Computed values

Ti-Pd compound Ti₅Pd [P4/mmm, tetragonal], (110)-oriented surface, 8.2 Å thin film / HSE12s / mean density of states in a window of roughly ±0.2 eV centred on EF 0.703 states/eV per atom
MgAcReO6 [P312], (11-20) surface, 10.5 Å film / hybrid DFT (HSE06) / calculated smallest direct gap 2.081 eV
GaAl₇N₇As [Pm, monoclinic], scandium substitutional on aluminum (Sc_Al) (site 1 of 7), sublattice concentration 1/14 / DFT (r2SCAN) / cell length a 5.207 Å / lattice parameter b 3.241 Å / c 11.30 Å / average distance from the dopant site to its 4 nearest neighbors 2.101 Å / per-atom volume change ΔV/V0 2.075 %
barium nickel oxide (BaNiO₂) [Cmcm, orthorhombic], (100)-oriented surface, 11.3 Å thin film / r²SCAN+rVV10 / E_vac − E_CBM 2.61 eV
Sn₂Si₄C₃Ge₃ [Pm, monoclinic], neutral silicon-on-tin antisite (Si_Sn) (next to 1 C), periodic cell with 24 atoms / DFT (PBEsol) / mean density of states in a window of roughly ±0.4 eV centred on EF 0.254 states/eV per atom
cobalt iron selenide (CoFe₂Se₄) [C2/m, monoclinic], (010)-oriented surface, 5.2 Å thin film / BEEF-vdW / calculated bandgap 0.00 eV
ZnMnSiO5 [P-1], Ta substituting for Mn (site 1 of 2), 1 in 4 / DFT (r2SCAN) (remark: not the ground state) / net spin magnetization integrated over the cell 10 Bohr magnetons / maximum spin magnetic moment on a single atom 3.075 Bohr magnetons
BaSi₄O₉ [P6̄c2, hexagonal] / evGW0@r²SCAN / calculated largest Eg near the Fermi energy 7.185 eV / calculated E_gap (HOMO-LUMO) 7.185 eV
niobium cobalt gallium antimonide (Nb₂Co₂GaSb) [I4̄2d, tetragonal], tantalum substitutional on niobium (Ta_Nb), sublattice concentration 1/8 / DFT (r2SCAN) / cell length a 5.816 Å / c 11.60 Å / average distance from the dopant site to its 10 nearest neighbors 2.747 Å / per-atom volume change ΔV/V0 -0.058 %
strontium thorium chloride (SrThCl₆) [R3̄, rhombohedral], (101̄0)-oriented surface, 9.8 Å thin film / hybrid DFT (HSE06) / ionization potential 7.63 eV
Ti4SiN3 [P63/mmc] / SOGGA / mean density of states in a window of roughly ±0.4 eV centred on EF 0.455 states/eV per atom / arithmetic mean of the Voigt and Reuss shear moduli 153.3 GPa / modulus of elasticity (Hill average) 378.9 GPa / elastic modulus C11 415.0 GPa / elastic modulus C12 143.4 GPa / elastic modulus C13 152.6 GPa
InAl3P4 [Cm], neutral H interstitial, 48-atom cell / revTPSS / calculated largest Eg near the Fermi energy 1.624 eV / calculated E_gap (HOMO-LUMO) 0.000 eV
Co-Cu-Sn compound CoCuSn₂ [P3̄m1, trigonal], (101̄0)-oriented surface, 10.3 Å thin film / DFT (r2SCAN) / average distance from each atom to its closest neighbor 2.536 Å / vertical distance between the film's topmost and bottommost nuclei 8.925 Å / minimum atomic pair distance r_min 2.513 Å
Al₃NAsSb [Cm, monoclinic] / hybrid DFT (HSE06) / mean density of states in a window of roughly ±0.4 eV centred on EF 0.138 states/eV per atom
BaLaPd2As2 [P-3m1], neutral O interstitial, 24-atom cell / DFT (r2SCAN) / mean density of states in a window of roughly ±0.4 eV centred on EF 0.287 states/eV per atom
MgSc5Zn4 [P4/mmm], (110) surface, 9.3 Å film / r²SCAN+D3(BJ)-ATM / calculated bandgap 0.00 eV